{"compound": "Nb2 Si1", "space_group": "P6̄2m", "method": "DFT-HSE06", "calculated Eg [eV]": 0.00}
{"compound": "Sn7Se5Te2", "space_group": "R-3m", "system": "+4.5% shear strain between [11-20] and [0001]", "method": "HISS", "calculated Eg [eV]": 0.00}
{"compound": "Cu1 La1 O2", "space_group": "P6₃/mmc", "method": "WC", "calculated Eg [eV]": 2.45}
{"compound": "ordered Cd₀.₆Mg₀.₄S₀.₈Te₀.₂", "space_group": "R3m", "method": "GW (G0W0 from r2SCAN)", "calculated Eg [eV]": 1.87}
{"compound": "Ba1 Bi2 Mn2", "space_group": "I4/mmm", "method": "HISS", "calculated Eg [eV]": 0.84}
{"compound": "Ba1 Mg1 Te2", "space_group": "P4/mmm", "method": "DFT-HSE06", "calculated Eg [eV]": 0.41}
{"compound": "Y2Sc", "space_group": "Cmcm", "method": "HISS", "calculated Eg [eV]": 0.00}
{"compound": "K2HOCl", "space_group": "P21/m", "system": "+1% uniaxial strain along [001]", "method": "SCAN+rVV10", "calculated Eg [eV]": 4.33}
{"compound": "ordered In₀.₅Al₀.₅SbP₁.₅As₀.₅", "space_group": "Amm2", "method": "HSEsol", "calculated Eg [eV]": 0.00}
{"compound": "Hg2 Mg1 S6 Zn3", "space_group": "P3m1", "system": "pressure: 2 GPa", "method": "DD-RSH-CAM", "calculated Eg [eV]": 2.42}
{"compound": "TiNiCuAl", "space_group": "F-43m", "method": "DFT-HSE06", "calculated Eg [eV]": 0.00}
{"compound": "P2S3", "space_group": "P21/c", "system": "on the lattice of As2S3", "method": "HISS", "calculated Eg [eV]": 3.44}